First-principles data

1. V2Mo [C2/m]: r2SCAN electrons per atom (filled shells, V 3d) 3.9, band centre from the Fermi level (filled shells, V 3d) -1.41 eV, electrons per atom (filled shells, Mo 4d) 5.4, band centre from the Fermi level (filled shells, Mo 4d) -2.27 eV
2. Pd(AsF6)2 [P-1]: HSE06 calculated band gap 4.29 eV
3. nickel palladium germanide Ni2PdGe2 [Pm]: r2SCAN reflectance (450 nm) 48 %, reflectance (550 nm) 53 %, reflectance (633 nm) 56 %, reflectance (650 nm) 56 %
4. tin niobium selenide SnNb5Se8 [C2/m]: r2SCAN resistivity times mean free path along worst axis 153 ×10⁻¹⁶ Ω m²
5. FeIr2Al8 [Immm]: r2SCAN plasma frequency 2.95 eV, rms Fermi velocity 5.39 ×10⁵ m/s, resistivity times mean free path 32.7 ×10⁻¹⁶ Ω m², lowest plasma frequency 2.28 eV, highest plasma frequency 3.90 eV, resistivity times mean free path along best axis 20.0 ×10⁻¹⁶ Ω m²
6. zinc vanadium telluride ZnV2Te4 [I41/amd]: r2SCAN+rVV10 formation energy -0.51 eV per atom
7. sodium actinium tin bromide NaAcSn2Br8 [P2/m]: r2SCAN+rVV10 calculated least direct gap 2.81 eV, calculated band gap with spin-orbit coupling 2.73 eV
8. GdYCu2O2Te2 [P4mm]: r2SCAN electron density of states mass 4.4 m_e, effective density of conduction states at 300 K 2.3e+20 per cm³, distance to the next conduction band of its spin 0.00 eV, hole mass 0.54 m_e, hole density of states mass 2.9 m_e, effective density of valence states at 300 K 1.2e+20 per cm³
9. Rb2Si4O9 [P63/m]: r2SCAN + SOC valence spin splitting 0.00 meV, valence spin splitting coefficient α 0.00 eV Å, conduction spin splitting 0.00 meV, conduction spin splitting coefficient α 0.00 eV Å
10. intermetallic V2RuIr [P21/m]: r2SCAN bulk modulus 266 GPa
11. yttrium nickel rhodium germanide YNiRhGe2 [P4/nmm]: r2SCAN quadrupole coupling size (Ni) 5.69 MHz, highest NQR line (Ni) 2.85 MHz
12. Bi2MgTiO6 [P21/c]: r2SCAN electrons per atom (filled shells, Bi 6s) 1.8, band centre from the valence band top (filled shells, Bi 6s) -8.39 eV, electrons per atom (filled shells, Bi 6p) 1.3, band centre from the valence band top (filled shells, Bi 6p) -4.15 eV, electrons per atom (filled shells, Ti 3d) 1.9, band centre from the valence band top (filled shells, Ti 3d) -3.67 eV
13. InVTe2O8 [P21/c]: r2SCAN+rVV10 gap slope with pressure -79.3 meV/GPa, calculated gap slope with log volume 3.75 eV, calculated least direct gap slope with log volume 3.67 eV, hydrostatic bulk modulus 47.3 GPa
14. Li10Se4S [R-3m]: r2SCAN mean electron effective mass 0.38 electron masses
15. palladium telluride Pd5Te2 [C2/c]: r2SCAN formation energy -0.23 eV per atom
16. intermetallic TiNiIrGa [I-4m2]: r2SCAN mean Bader basin volume (Ti) 9.0 Å³, mean Bader basin volume (Ni) 12.4 Å³, mean Bader basin volume (Ir) 20.3 Å³, mean Bader basin volume (Ga) 12.1 Å³
17. Ba4GeAs4 [P42/nmc]: r2SCAN+rVV10 mean Bader basin volume (Ba) 29.9 Å³, mean Bader basin volume (Ge) 17.4 Å³, mean Bader basin volume (As) 41.0 Å³
18. Hg2Mn2SF6 [Fd-3m]: r2SCAN+U formation energy -2.16 eV per atom
19. Mg8PtCu2 [C2/m]: r2SCAN states at the Fermi level 0.32 per eV per atom
20. intermetallic YCr2Al20 [Fd-3m]: r2SCAN magnetisation 0.10 T, spin polarisation at Fermi level 2 %
21. NiGeF6 [R-3]: r2SCAN+U electron density of states mass 15 m_e, effective density of conduction states at 300 K 1.4e+21 per cm³, distance to the next conduction band of its spin 0.05 eV, hole mass 32 m_e, hole density of states mass 26 m_e, effective density of valence states at 300 K 3.3e+21 per cm³
22. Rh2Sn [Pnma]: r2SCAN Curie temperature 52 K, mean field temperature 63 K, Curie Weiss temperature 63 K, magnon bandwidth 273 meV
23. MnAsSe [P21/c]: r2SCAN log moment slope with log volume 0.48, hydrostatic bulk modulus 67.2 GPa
24. europium cadmium phosphide EuCd2P2 [P-3m1]: r2SCAN sunlight absorbed by an opaque piece 66 %, daylight through a 10 nm film 48 %, width of hyperbolic range 0.00 eV, mean interband ε2 from 800 to 2500 nm 5.9
25. Ti5Si2As [I4/mcm]: r2SCAN interband ε2 (0.5 eV) 71, interband ε2 (0.75 eV) 35, interband ε2 (1 eV) 29, interband ε2 (1.25 eV) 23, interband ε2 (1.5 eV) 21, interband ε2 (2 eV) 17
26. sulphohalite (Na6(SO4)2ClF): r2SCAN electron density of states mass 0.55 m_e, effective density of conduction states at 300 K 1e+19 per cm³, distance to the next conduction band 3.33 eV, hole density of states mass 36 m_e, effective density of valence states at 300 K 5.5e+21 per cm³, distance to the next valence band 0.00 eV
27. strontium gallium silicide SrGaSi [P63/mmc]: r2SCAN mean Bader charge (Sr) 1.34 e, mean Bader charge (Ga) -0.47 e, mean Bader charge (Si) -0.87 e
28. lanthanum nickel ruthenium chloride La6NiRu2Cl3 [C2/m]: r2SCAN+rVV10 mean Bader charge (La) 1.31 e, mean Bader charge (Ni) -1.51 e, mean Bader charge (Ru) -1.84 e, mean Bader charge (Cl) -0.88 e
29. Zr2CN [P4/mmm]: r2SCAN unscreened plasma energy of free electrons 6.18 eV, least unscreened plasma energy over polarisations 6.05 eV, lowest plasmon 15.56 eV, plasmonic quality −ε1/ε2 at 633 nm 0.44, sunlight absorbed by an opaque piece 42 %, daylight through a 10 nm film 66 %
30. Tl2BiW3O12 [R-3m]: r2SCAN mean Bader charge (Tl) 0.86 e, mean Bader charge (Bi) 2.29 e, mean Bader charge (W) 3.18 e, mean Bader charge (O) -1.13 e
31. intermetallic Y2Ni5Cu5 [Pmmm]: r2SCAN electrons per atom (filled shells, Y 4d) 2.2, band centre from the Fermi level (filled shells, Y 4d) -2.93 eV, electrons per atom (filled shells, Ni 3d) 8.9, band centre from the Fermi level (filled shells, Ni 3d) -1.65 eV, electrons per atom (filled shells, Cu 3d) 9.7, band centre from the Fermi level (filled shells, Cu 3d) -3.36 eV
32. Y4SnSbN [Cmcm], 119Sn Mössbauer resonance: r2SCAN+rVV10 isomer shift against CaSnO3 or SnO2 (Sn) 1.70 mm/s, quadrupole splitting (Sn) 0.34 mm/s, field gradient Vzz (Sn) -4.07 ×10²¹ V/m², field gradient's asymmetry (Sn) 0.08